Calculated properties

Q: What does WC give for Ru4IrNi2 (No. 156) (remark: doubtful: it includes the strain energy of another functional's geometry)?
A: The energy of formation is 0.07 eV/atom.